Simulation summary

InAlN2 (No. 123) was studied in MACE-MPA-0 (machine-learned potential), where its energy of mixing from AlN and InN in the Fm-3m structure equals 269.5 meV/atom.